La6RhIr3 (P21/m) by r2SCAN -> minimum lanthanum–iridium bond distance d_min 2.80 Å, minimum lanthanum–rhodium bond distance d_min 2.87 Å
MnIn2VCl6 (P-1) by r2SCAN+U -> avg. Bader vol. (Mn) 11.1 Å³, avg. Bader vol. (In) 29.5 Å³, avg. Bader vol. (V) 11.5 Å³, avg. Bader vol. (Cl) 27.8 Å³
orthorhombic Nb₆Mo₅Zn (Immm) by r2SCAN -> hyperbolic spectral bandwidth Δ(ħω) 0.00 eV, mean ε2 over 800–2500 nm (interband only, no Drude term) 64
monoclinic Fe₂VS₄ (Cm) by HSE06 -> calculated VBM–CBM gap 1.0 eV
tetragonal NbMnGa₂ (P4/mmm) by r2SCAN -> minimum manganese–gallium bond distance d_min 2.78 Å, minimum niobium–gallium bond distance d_min 2.78 Å
monoclinic titanium monoxide (Pm) by r2SCAN+U -> free-carrier plasma frequency 0.65 eV, rms band velocity at the Fermi level 1.56 ×10⁵ m/s, electrical resistivity times electron MFP 190 ×10⁻¹⁶ Ω m², minimum plasma energy ħω_p 0.59 eV, maximum plasma energy ħω_p 0.72 eV, product of bulk resistivity and mean free path (ρ0λ) along the optimal axis 168 ×10⁻¹⁶ Ω m²
tetragonal CoNi₄Al₅ (P4/mmm) by r2SCAN -> R at λ = 450 nm 44 %, R at λ = 550 nm 35 %, R at λ = 633 nm 39 %, R at λ = 650 nm 42 %
orthorhombic Ca₂Ni₂Rh (Immm) by r2SCAN -> mean ε2 over 800–2500 nm (interband only, no Drude term) 29